Relaxed structures from a DFT study of these cases:
- HfCl4 adsorbed on a full inhibitor layer of butanethiol (bound by BuSH → C4H9S* + ½ H2; 5.6 per nm²) on bare Cu(110)
- the reaction [C4H9S]* + HfCl4 → Cl* + [C4H9S]HfCl3 at a full inhibitor layer of butanethiol (bound by BuSH → C4H9S* + ½ H2; 5.6 per nm²) on bare Cu(110)
- HfCl4 adsorbed on a full inhibitor layer of butanethiol (bound by BuSH → C4H9S* + ½ H2; 5.6 per nm²), less one molecule per cell, on bare Cu(110)
- the reaction [C4H9S]* + HfCl4 → Cl* + [C4H9S]HfCl3 at a full inhibitor layer of butanethiol (bound by BuSH → C4H9S* + ½ H2; 5.6 per nm²), less one molecule per cell, on bare Cu(110)
- the reaction HfCl4 → HfCl3* + Cl* at a full inhibitor layer of butanethiol (bound by BuSH → C4H9S* + ½ H2; 5.6 per nm²), less one molecule per cell, on bare Cu(110)

They can include metastable forms and reference structures, such as a clean host or a free molecule. Learned potentials proposed many of the starting structures, and made any amorphous part.

A slab (C20Cl4Cu72H45HfS5), relaxed in r2SCAN+rVV10 with the first 24 atoms held:
147
Lattice="10.07 0 0 0 10.6809 0 0 0 30" pbc="T T F"
Cu 1.259 1.78 6
Cu 3.776 1.78 6
Cu 6.294 1.78 6
Cu 8.811 1.78 6
Cu 1.259 5.34 6
Cu 3.776 5.34 6
Cu 6.294 5.34 6
Cu 8.811 5.34 6
Cu 1.259 8.901 6
Cu 3.776 8.901 6
Cu 6.294 8.901 6
Cu 8.811 8.901 6
Cu 0 0 7.259
Cu 2.518 0 7.259
Cu 5.035 0 7.259
Cu 7.552 0 7.259
Cu 0 3.56 7.259
Cu 2.518 3.56 7.259
Cu 5.035 3.56 7.259
Cu 7.552 3.56 7.259
Cu 0 7.121 7.259
Cu 2.518 7.121 7.259
Cu 5.035 7.121 7.259
Cu 7.552 7.121 7.259
Cu 1.265 1.775 8.511
Cu 3.774 1.784 8.523
Cu 6.285 1.781 8.501
Cu 8.815 1.79 8.504
Cu 1.258 5.336 8.488
Cu 3.769 5.326 8.481
Cu 6.298 5.331 8.465
Cu 8.81 5.328 8.484
Cu 1.259 8.919 8.49
Cu 3.773 8.896 8.494
Cu 6.298 8.903 8.475
Cu 8.813 8.92 8.454
Cu 5.029 7.108 9.746
Cu 0.012 0.03 9.801
Cu 2.54 0.015 9.812
Cu 7.528 0.026 9.78
Cu 2.509 3.537 9.795
Cu 7.56 3.546 9.803
Cu 0.001 3.556 9.795
Cu 5.042 3.552 9.771
Cu 2.5 7.117 9.771
Cu 7.571 7.12 9.756
Cu 10.069 7.124 9.756
Cu 5.025 10.676 9.757
Cu 3.764 5.348 10.944
Cu 6.322 5.368 10.904
Cu 8.788 8.907 10.872
Cu 8.809 1.761 11.034
Cu 1.243 5.341 10.988
Cu 8.818 5.36 10.987
Cu 3.753 8.832 11.013
Cu 6.273 8.837 10.955
Cu 1.262 8.903 10.98
Cu 1.264 1.768 11.071
Cu 6.312 1.796 11.066
Cu 3.814 1.814 11.16
Cu 5.043 10.608 12.127
Cu 2.56 3.611 12.24
Cu 0.049 3.596 12.303
Cu 5.089 3.656 12.264
Cu 2.405 7.019 12.336
Cu 5.006 7.031 12.258
Cu 9.934 7.302 12.275
Cu 2.525 10.63 12.26
Cu 7.532 10.581 12.26
Cu 7.571 3.612 12.394
Cu 7.481 7.105 12.355
Cu 0 10.578 12.36
S 6.378 5.269 13.509
S 8.677 8.941 13.481
S 0.732 5.837 13.637
S 8.922 2.263 13.669
Cl 3.816 7.877 13.979
Hf 3.967 1.762 14.057
Cl 5.846 0.139 14.247
S 1.868 0.458 14.36
Cl 2.848 3.848 14.533
H 0.95 7.633 15.155
H 9.119 3.974 15.314
C 6.586 5.057 15.344
C 1.123 6.566 15.293
C 8.656 9.324 15.292
H 8.525 10.406 15.3
C 9.347 2.911 15.35
H 2.194 6.421 15.447
H 0.359 2.797 15.454
H 6.674 3.979 15.485
H 6.65 8.567 15.477
H 7.544 5.523 15.581
H 2.02 9.13 15.685
H 9.649 9.098 15.683
H 4.513 5.208 15.836
H 3.434 10.136 15.925
C 2.345 10.154 15.858
H 5.397 6.7 16.077
C 7.556 8.644 16.087
H 7.534 2.136 16.23
C 5.461 5.615 16.188
H 9.332 6.049 16.242
H 7.848 7.622 16.348
Cl 4.608 2.021 16.411
C 8.602 2.211 16.467
C 0.332 6.04 16.47
H 8.969 1.186 16.563
H 0.606 5 16.67
C 1.72 0.079 17.101
H 1.845 1.167 17.088
H 6.989 10.47 17.054
H 0.641 10.566 17.101
C 7.249 9.449 17.35
H 0.338 7.933 17.497
H 5.205 8.783 17.559
H 8.408 3.95 17.716
H 5.841 4.164 17.728
C 5.646 5.238 17.657
C 0.584 6.887 17.716
C 8.78 2.924 17.804
H 9.849 3.003 18.034
H 1.654 6.868 17.951
H 8.156 9.524 17.965
H 3.552 5.011 18.117
H 6.531 5.742 18.063
C 6.111 8.862 18.168
H 2.403 9.11 18.314
H 4.169 6.642 18.408
C 2.349 10.202 18.375
H 3.381 10.561 18.438
C 4.412 5.579 18.481
H 6.353 7.864 18.536
H 6.992 2.101 18.71
H 8.777 6.455 18.71
C 8.057 2.206 18.936
C 9.85 6.419 18.921
H 5.878 9.49 19.03
H 8.464 1.202 19.082
H 0.029 5.389 19.185
H 4.551 5.338 19.537
H 0.553 10.204 19.586
C 1.568 10.611 19.616
H 1.486 1.018 19.686
H 10.038 7.046 19.794
H 8.152 2.746 19.879
H 2.045 10.252 20.529

A slab (C20Cl4Cu72H45HfS5), relaxed in r2SCAN+rVV10 with the first 24 atoms held:
147
Lattice="10.07 0 0 0 10.6809 0 0 0 30" pbc="T T F"
Cu 1.259 1.78 6
Cu 3.776 1.78 6
Cu 6.294 1.78 6
Cu 8.811 1.78 6
Cu 1.259 5.34 6
Cu 3.776 5.34 6
Cu 6.294 5.34 6
Cu 8.811 5.34 6
Cu 1.259 8.901 6
Cu 3.776 8.901 6
Cu 6.294 8.901 6
Cu 8.811 8.901 6
Cu 0 0 7.259
Cu 2.518 0 7.259
Cu 5.035 0 7.259
Cu 7.552 0 7.259
Cu 0 3.56 7.259
Cu 2.518 3.56 7.259
Cu 5.035 3.56 7.259
Cu 7.552 3.56 7.259
Cu 0 7.121 7.259
Cu 2.518 7.121 7.259
Cu 5.035 7.121 7.259
Cu 7.552 7.121 7.259
Cu 1.262 1.776 8.511
Cu 3.777 1.784 8.517
Cu 6.287 1.782 8.494
Cu 8.814 1.784 8.508
Cu 1.254 5.333 8.492
Cu 3.774 5.333 8.483
Cu 6.299 5.337 8.477
Cu 8.812 5.324 8.482
Cu 1.256 8.924 8.481
Cu 3.773 8.893 8.486
Cu 6.299 8.901 8.494
Cu 8.809 8.922 8.474
Cu 10.064 7.122 9.728
Cu 0.005 0.028 9.824
Cu 2.531 0.012 9.786
Cu 7.536 0.015 9.792
Cu 2.505 3.548 9.775
Cu 7.549 3.546 9.795
Cu 0.005 3.557 9.809
Cu 5.039 3.562 9.771
Cu 2.496 7.12 9.75
Cu 5.042 7.114 9.771
Cu 7.572 7.125 9.773
Cu 5.036 10.674 9.757
Cu 6.317 5.374 10.943
Cu 8.825 8.898 10.922
Cu 6.297 1.787 11.031
Cu 8.816 1.791 11.034
Cu 8.792 5.334 10.956
Cu 1.238 5.357 11.013
Cu 3.759 5.355 10.951
Cu 6.302 8.836 11.015
Cu 1.246 8.89 10.974
Cu 3.802 8.865 10.979
Cu 1.238 1.778 11.073
Cu 3.781 1.804 11.126
Cu 5.045 10.645 12.136
Cu 2.493 3.609 12.184
Cu 2.506 7.14 12.197
Cu 10.065 7.144 12.203
Cu 2.514 10.604 12.202
Cu 4.997 3.597 12.267
Cu 5.048 7.02 12.337
Cu 7.552 10.652 12.277
Cu 7.485 3.598 12.379
Cu 10.043 3.626 12.388
Cu 7.567 7.081 12.391
Cu 0.009 10.587 12.461
S 6.158 5.116 13.54
S 8.562 8.975 13.486
S 8.718 2.088 13.597
S 9.659 5.596 13.751
Hf 3.734 1.783 14.03
Cl 3.627 7.592 14.081
S 1.684 0.369 14.245
Cl 5.472 0.032 14.335
Cl 2.457 3.845 14.435
H 1.59 6.299 14.932
C 0.527 6.32 15.167
H 0.217 7.369 15.179
C 9.122 2.593 15.338
H 8.964 3.671 15.339
C 8.318 9.242 15.297
C 6.382 4.817 15.357
H 6.565 8.026 15.39
H 7.826 10.207 15.379
H 0.122 2.408 15.456
H 6.41 3.73 15.456
H 1.612 9.023 15.539
H 7.376 5.211 15.577
H 9.315 9.315 15.738
C 2.044 10.006 15.735
H 8.045 7.2 15.843
H 3.126 9.882 15.781
C 7.504 8.144 15.941
H 4.341 5.024 15.991
H 5.277 6.497 16.134
H 7.25 1.924 16.192
C 5.325 5.413 16.262
C 8.32 1.914 16.427
Cl 4.245 2.068 16.395
H 8.612 0.866 16.507
H 0.694 4.676 16.546
C 0.258 5.679 16.513
H 9.251 5.56 16.68
H 1.681 1.059 16.957
C 1.499 10.661 16.994
H 6.278 10.408 17.146
H 0.414 10.527 17.051
H 5.154 9.056 17.152
H 1.911 6.689 17.443
C 7.21 8.448 17.415
C 0.843 6.533 17.633
H 0.376 7.526 17.601
C 6.071 9.441 17.607
H 8.246 3.629 17.729
C 5.624 5.072 17.72
C 8.556 2.581 17.781
H 5.671 3.985 17.832
H 6.961 7.514 17.926
H 8.124 8.821 17.897
H 9.63 2.588 17.999
H 6.616 5.453 17.991
H 3.226 10.352 18.218
H 2.096 9.009 18.254
C 2.161 10.102 18.251
H 3.591 5.211 18.434
H 4.492 6.725 18.559
H 6.726 1.871 18.7
C 4.571 5.638 18.661
H 5.873 9.618 18.667
C 7.801 1.874 18.898
H 8.12 0.831 18.985
C 0.639 5.915 19.009
H 1.109 4.93 19.068
H 9.645 5.786 19.224
H 1.602 1.076 19.532
C 1.53 10.666 19.516
H 0.47 10.404 19.578
H 4.799 5.414 19.705
H 1.068 6.538 19.796
H 7.967 2.357 19.863
H 2.021 10.285 20.413

A slab (C20Cu72H45S5), relaxed in r2SCAN+rVV10 with the first 24 atoms held:
142
Lattice="10.07 0 0 0 10.6809 0 0 0 27.5" pbc="T T F"
Cu 1.259 1.78 6
Cu 3.776 1.78 6
Cu 6.294 1.78 6
Cu 8.811 1.78 6
Cu 1.259 5.34 6
Cu 3.776 5.34 6
Cu 6.294 5.34 6
Cu 8.811 5.34 6
Cu 1.259 8.901 6
Cu 3.776 8.901 6
Cu 6.294 8.901 6
Cu 8.811 8.901 6
Cu 0 0 7.259
Cu 2.518 0 7.259
Cu 5.035 0 7.259
Cu 7.552 0 7.259
Cu 0 3.56 7.259
Cu 2.518 3.56 7.259
Cu 5.035 3.56 7.259
Cu 7.552 3.56 7.259
Cu 0 7.121 7.259
Cu 2.518 7.121 7.259
Cu 5.035 7.121 7.259
Cu 7.552 7.121 7.259
Cu 1.257 1.762 8.499
Cu 3.776 1.779 8.499
Cu 6.301 1.773 8.489
Cu 8.811 1.766 8.507
Cu 1.244 5.345 8.508
Cu 3.777 5.338 8.49
Cu 6.301 5.345 8.466
Cu 8.812 5.341 8.491
Cu 1.252 8.913 8.507
Cu 3.779 8.901 8.502
Cu 6.297 8.909 8.501
Cu 8.812 8.913 8.485
Cu 2.499 3.55 9.742
Cu 2.515 7.134 9.738
Cu 7.553 0.003 9.808
Cu 10.067 0.002 9.829
Cu 7.568 3.538 9.78
Cu 10.061 3.545 9.775
Cu 5.043 3.563 9.752
Cu 5.041 7.126 9.769
Cu 7.558 7.15 9.78
Cu 10.061 7.131 9.798
Cu 2.527 10.677 9.779
Cu 5.031 10.677 9.762
Cu 6.335 5.353 10.904
Cu 1.224 1.774 11.037
Cu 3.795 1.814 11.038
Cu 6.278 1.78 10.989
Cu 3.751 5.349 10.972
Cu 1.258 5.374 11.011
Cu 8.784 5.352 10.976
Cu 1.266 8.88 11.038
Cu 6.284 8.893 11.048
Cu 8.819 8.902 10.978
Cu 8.824 1.784 11.082
Cu 3.8 8.885 11.075
Cu 2.516 3.564 12.139
Cu 5.048 0.002 12.176
Cu 10.057 3.625 12.232
Cu 5.008 3.663 12.228
Cu 2.534 7.13 12.166
Cu 2.578 10.677 12.222
Cu 7.502 3.541 12.319
Cu 5.003 7.066 12.272
Cu 7.521 7.126 12.347
Cu 0.034 7.059 12.4
Cu 0.036 10.593 12.438
Cu 7.568 10.67 12.365
S 6.113 5.373 13.481
S 8.733 8.835 13.476
S 7.133 1.764 13.777
S 10.012 5.206 13.811
S 1.504 0.72 14.002
H 1.912 3.975 14.492
H 2.18 5.727 14.584
C 1.472 4.925 14.817
H 9.198 1.561 15.044
H 8.517 3.178 15.112
H 6.641 7.824 15.133
H 1.242 9.258 15.103
C 8.271 2.117 15.201
H 7.812 10.116 15.236
H 6.14 3.851 15.287
C 6.162 4.943 15.283
C 8.312 9.149 15.255
H 2.858 9.927 15.34
C 1.793 10.172 15.342
H 7.14 5.271 15.643
H 4.076 5.148 15.726
H 9.254 9.248 15.8
C 7.428 8.077 15.853
H 5.01 6.603 16.024
H 8.022 7.171 16.003
C 5.032 5.512 16.113
H 0.096 6.758 16.16
C 1.121 4.882 16.293
H 5.744 10.225 16.251
H 0.284 4.191 16.434
H 6.577 2.109 16.541
H 4.745 8.803 16.514
H 0.338 0.43 16.614
C 7.637 1.828 16.555
C 1.375 0.08 16.68
H 7.659 0.755 16.769
H 1.966 4.453 16.848
H 1.983 0.97 16.885
C 0.773 6.253 16.858
H 1.683 6.863 16.891
C 5.552 9.403 16.944
C 6.792 8.541 17.169
H 8.26 3.651 17.497
C 5.19 5.114 17.582
H 0.87 8.899 17.609
H 9.402 2.335 17.69
C 8.332 2.574 17.69
H 5.063 4.029 17.673
H 6.522 7.668 17.771
H 7.537 9.09 17.758
C 1.493 9.771 17.831
H 6.219 5.325 17.901
H 2.523 9.4 17.892
H 5.187 9.833 17.88
H 3.181 5.597 18.244
H 9.249 5.645 18.191
C 0.132 6.178 18.237
H 4.33 6.917 18.429
C 4.214 5.832 18.504
H 10.008 7.169 18.653
H 0.772 5.641 18.944
C 7.729 2.253 19.05
H 0.038 0.042 19.124
H 6.668 2.516 19.076
C 1.073 10.373 19.164
H 7.807 1.185 19.271
H 1.699 0.551 19.422
H 4.367 5.55 19.547
H 8.229 2.798 19.852
H 1.15 9.648 19.977

A slab (C20Cu72H45S5), relaxed in r2SCAN+rVV10 with the first 24 atoms held:
142
Lattice="10.07 0 0 0 10.6809 0 0 0 27.5" pbc="T T F"
Cu 1.259 1.78 6
Cu 3.776 1.78 6
Cu 6.294 1.78 6
Cu 8.811 1.78 6
Cu 1.259 5.34 6
Cu 3.776 5.34 6
Cu 6.294 5.34 6
Cu 8.811 5.34 6
Cu 1.259 8.901 6
Cu 3.776 8.901 6
Cu 6.294 8.901 6
Cu 8.811 8.901 6
Cu 0 0 7.259
Cu 2.518 0 7.259
Cu 5.035 0 7.259
Cu 7.552 0 7.259
Cu 0 3.56 7.259
Cu 2.518 3.56 7.259
Cu 5.035 3.56 7.259
Cu 7.552 3.56 7.259
Cu 0 7.121 7.259
Cu 2.518 7.121 7.259
Cu 5.035 7.121 7.259
Cu 7.552 7.121 7.259
Cu 1.258 1.771 8.511
Cu 3.77 1.78 8.506
Cu 6.293 1.786 8.51
Cu 8.814 1.798 8.511
Cu 1.258 5.327 8.474
Cu 3.772 5.331 8.495
Cu 6.301 5.322 8.469
Cu 8.813 5.315 8.499
Cu 1.252 8.914 8.497
Cu 3.776 8.902 8.465
Cu 6.294 8.92 8.488
Cu 8.817 8.914 8.473
Cu 7.554 7.112 9.724
Cu 2.522 0.007 9.788
Cu 5.027 0.023 9.774
Cu 7.554 0.042 9.767
Cu 10.069 0.014 9.806
Cu 0.019 3.535 9.815
Cu 2.506 3.541 9.782
Cu 5.024 3.534 9.761
Cu 7.552 3.538 9.845
Cu 2.499 7.105 9.757
Cu 5.05 7.114 9.756
Cu 10.058 7.127 9.769
Cu 6.26 5.337 10.926
Cu 3.767 8.828 10.891
Cu 8.765 8.882 10.942
Cu 8.83 5.349 11.005
Cu 1.207 5.384 10.955
Cu 3.784 5.384 10.985
Cu 1.271 8.874 10.983
Cu 6.313 8.899 10.973
Cu 1.27 1.727 11.135
Cu 3.754 1.777 11.117
Cu 6.282 1.784 11.121
Cu 8.832 1.779 11.056
Cu 2.505 3.646 12.216
Cu 4.987 3.588 12.169
Cu 7.542 7.085 12.174
Cu 5.036 10.587 12.227
Cu 7.546 10.652 12.192
Cu 2.517 7.067 12.336
Cu 10.037 7.224 12.31
Cu 0.001 10.542 12.316
Cu 2.541 10.585 12.26
Cu 0.017 3.608 12.35
Cu 5.043 7.217 12.359
Cu 7.438 3.82 12.475
S 3.887 8.951 13.492
S 1.703 5.266 13.637
S 6.426 5.772 13.651
S 8.726 2.488 13.752
S 9.591 8.89 13.838
H 4.271 3.953 14.762
H 1.713 8.567 14.776
H 6.532 9.176 14.798
H 2.869 2.906 14.858
H 5.712 0.008 15.107
H 8.321 5.804 15.103
C 7.298 6.16 15.237
C 0.746 8.814 15.215
C 2.461 4.966 15.307
H 7.342 7.246 15.334
C 4.442 8.968 15.262
C 3.365 3.752 15.351
C 5.781 9.648 15.444
C 9.102 3.014 15.48
H 9.524 4.022 15.455
H 0.958 2.077 15.649
H 3.001 5.877 15.578
H 4.483 7.919 15.569
H 0.815 9.822 15.636
H 0.286 6.811 15.814
H 3.656 9.469 15.834
H 9.671 1.014 15.951
H 8.15 3.049 16.017
H 1.624 4.846 16.001
C 10.047 2.025 16.135
H 5.524 2.255 16.213
H 6.439 4.447 16.188
C 0.366 7.8 16.278
H 4.079 1.264 16.352
C 6.627 5.5 16.423
H 8.311 9.984 16.447
H 5.642 5.955 16.589
H 9.446 8.032 16.686
C 4.611 2.11 16.799
C 3.743 3.359 16.774
H 7.398 0.741 16.891
C 6.237 9.597 16.899
H 2.372 7.508 17
C 7.534 10.361 17.116
H 6.363 8.549 17.197
H 4.265 4.188 17.263
H 2.831 3.188 17.356
C 1.388 7.758 17.412
H 8.462 5.181 17.492
H 5.449 10.004 17.543
C 0.115 2.244 17.638
C 7.466 5.591 17.694
H 1.929 1.065 17.838
H 4.899 1.831 17.815
H 0.565 3.225 17.831
H 1.489 8.759 17.845
H 7.622 6.644 17.958
H 9.187 2.273 18.091
H 0.932 5.751 18.098
H 7.892 10.276 18.145
H 0.444 0.18 18.184
C 0.94 1.147 18.299
C 1.021 6.762 18.504
H 6.687 3.792 18.614
C 6.832 4.847 18.861
H 0.062 7.015 18.962
H 5.853 5.265 19.109
H 1.775 6.735 19.292
H 1.081 1.328 19.366
H 7.454 4.898 19.757

A slab (C16ClCu72H36S4), relaxed in r2SCAN+rVV10 with the first 24 atoms held:
129
Lattice="10.07 0 0 0 10.6809 0 0 0 30" pbc="T T F"
Cu 1.259 1.78 6
Cu 3.776 1.78 6
Cu 6.294 1.78 6
Cu 8.811 1.78 6
Cu 1.259 5.34 6
Cu 3.776 5.34 6
Cu 6.294 5.34 6
Cu 8.811 5.34 6
Cu 1.259 8.901 6
Cu 3.776 8.901 6
Cu 6.294 8.901 6
Cu 8.811 8.901 6
Cu 0 0 7.259
Cu 2.518 0 7.259
Cu 5.035 0 7.259
Cu 7.552 0 7.259
Cu 0 3.56 7.259
Cu 2.518 3.56 7.259
Cu 5.035 3.56 7.259
Cu 7.552 3.56 7.259
Cu 0 7.121 7.259
Cu 2.518 7.121 7.259
Cu 5.035 7.121 7.259
Cu 7.552 7.121 7.259
Cu 1.254 5.339 8.441
Cu 1.259 1.755 8.508
Cu 3.775 1.774 8.506
Cu 6.297 1.767 8.522
Cu 8.808 1.762 8.498
Cu 3.776 5.332 8.476
Cu 6.296 5.342 8.461
Cu 8.807 5.336 8.484
Cu 1.257 8.926 8.509
Cu 3.779 8.916 8.505
Cu 6.295 8.919 8.5
Cu 8.81 8.921 8.487
Cu 2.519 7.146 9.74
Cu 0.004 0.006 9.834
Cu 2.533 0.006 9.824
Cu 5.027 0.006 9.779
Cu 7.551 0.015 9.813
Cu 2.505 3.534 9.759
Cu 5.041 3.539 9.765
Cu 7.558 3.522 9.786
Cu 10.061 3.535 9.753
Cu 5.039 7.141 9.756
Cu 10.047 7.149 9.755
Cu 7.556 7.152 9.788
Cu 1.22 5.384 10.827
Cu 3.767 5.35 10.905
Cu 6.336 5.341 10.877
Cu 8.778 5.34 10.972
Cu 1.279 8.858 11.037
Cu 8.802 8.905 10.987
Cu 1.249 1.793 11.074
Cu 6.266 1.801 11.078
Cu 8.856 1.815 11.061
Cu 3.767 1.856 11.123
Cu 3.76 8.834 11.113
Cu 6.289 8.876 11.051
Cu 0.008 3.696 12.22
Cu 2.491 3.699 12.226
Cu 5.011 3.719 12.24
Cu 2.498 6.998 12.236
Cu 5.002 7.03 12.243
Cu 5.009 10.645 12.154
Cu 7.54 0.024 12.298
Cu 0.003 7.035 12.317
Cu 2.535 10.674 12.268
Cu 7.525 3.577 12.36
Cu 7.505 7.035 12.398
Cu 10.066 10.577 12.362
S 1.27 5.25 13.524
S 6.079 5.418 13.525
S 8.874 8.607 13.498
S 7.566 1.759 13.776
Cl 1.387 0.445 14.158
H 5.499 10.321 14.162
H 5.216 2.095 14.309
C 6.052 1.608 14.824
H 0.005 3.048 14.882
C 5.719 0.16 15.12
H 3.787 8.848 15.125
H 0.453 8.389 15.237
C 1.109 4.832 15.325
C 9.457 8.625 15.258
H 9.074 4.4 15.37
C 6.028 5.362 15.371
H 4.329 4.057 15.535
H 6.604 10.324 15.515
C 10.021 3.891 15.582
H 2.055 4.369 15.604
H 3.942 5.771 15.635
H 9.348 9.66 15.589
H 3.692 0.586 15.686
H 6.26 2.157 15.748
H 6.784 4.628 15.664
H 6.353 6.345 15.709
H 8.687 6.667 15.657
C 4.672 5.015 15.946
H 1.009 5.776 15.866
C 4.526 10.658 16.049
C 8.664 7.664 16.113
H 7.614 7.979 16.117
C 4.088 9.2 16.117
H 4.902 8.557 16.468
H 8.721 1.68 16.576
H 3.238 9.067 16.791
H 4.783 0.347 17.049
C 10.034 3.343 17.007
H 0.87 2.743 17.141
H 7.895 3.087 17.246
C 8.809 2.489 17.306
C 4.748 4.937 17.47
H 0.139 7.222 17.546
C 9.174 7.582 17.549
H 0.031 4.169 17.726
H 5.531 4.222 17.75
H 3.108 3.553 17.771
H 2.642 5.249 17.895
H 5.072 5.908 17.859
H 8.24 5.669 17.968
H 9.202 8.587 17.984
C 3.435 4.533 18.125
H 8.856 2.054 18.306
C 8.307 6.668 18.405
H 7.289 7.06 18.481
H 3.533 4.481 19.211
H 8.702 6.565 19.417
